Computed values

Q: What does r²SCAN+U+rVV10 shifted to the HSE06 gap give for F<sub>5</sub>Mn in Pbcm?
A: The refractive index along the a axis at 589 nm is 2.24, the refractive index at 589 nm for light polarized along b is 2.01 and the real part of the refractive index for E ∥ c at 589 nm is 2.06.

Q: What does DFT (r2SCAN) give for CdCl<sub>4</sub>Cu<sub>2</sub> in P-42m?
A: The Cu–Cl nearest-neighbor distance is 2.32 Å and the Cd–Cl nearest-neighbor distance is 2.49 Å.

Task: estimate the r²SCAN+rVV10 result for K5ZnO2Te in P4/mmm.
Answer: atomic volume 29 Å³/atom

Task: estimate the r²SCAN + spin-orbit coupling result for Co<sub>2</sub>TiZn in P4/mmm.
Answer: magnetocrystalline anisotropy coefficient -0.39 MJ/m³ and MCA energy -0.061 meV per magnetic atom

Q: What does DFT (r2SCAN) give for Ag<sub>2</sub>Mg<sub>2</sub>Sn<sub>2</sub>Y in R-3m?
A: The average Y Bader charge is 1.60 e, the average Mg Bader charge is 1.54 e, the average Ag Bader charge is -1.10 e and the average Sn Bader charge is -1.24 e.

Task: estimate the r²SCAN + spin-orbit coupling result for yttrium oxide nitrate in Aem2.
Answer: spin splitting of the valence band 0.00 meV and SOC-induced conduction-band spin splitting 0.00 meV

Q: What does r²SCAN+rVV10 give for Al<sub>2</sub>GaTe<sub>3</sub> in C2/m?
A: The hole DOS effective mass is 2.1 mₑ, the valence band effective density of states N<sub>v</sub> at 300 K is 7.9e+19 cm^-3 and the VB1–VB2 splitting is 0.11 eV.

Q: What does hybrid DFT (HSE06) give for TlInVBr6 in P-31c?
A: The maximum absolute local magnetic moment on V (atomic-sphere integration) is 2.57 μB.

Task: estimate the DFT (r2SCAN) result for Mn3GaN in Pm-3m (remark: metallic, and in good metals electrons carry most of the heat).
Answer: bulk-to-shear modulus ratio 1.60, P-wave velocity V<sub>P</sub> 5.49 km/s, transverse sound velocity 3.21 km/s, mean acoustic wave velocity 3.55 km/s, characteristic Debye temperature Θ 453 K and κ<sub>L</sub>,min 1.2 W/m-K

Task: estimate the r²SCAN+U+rVV10 result for NiO2 in R-3m.
Answer: average Ni Bader charge 1.54 e and average O Bader charge -0.77 e

Q: What does r²SCAN+rVV10 give for Ir<sub>2</sub>La<sub>2</sub>Te in P6<sub>3</sub>/mmc?
A: The D(E<sub>F</sub>) with spin-orbit interaction is 0.28 per eV per atom.

Task: estimate the DFT (r2SCAN) result for AlLa<sub>3</sub> in Pm-3m.
Answer: average La Bader charge 0.53 e and average Al Bader charge -1.58 e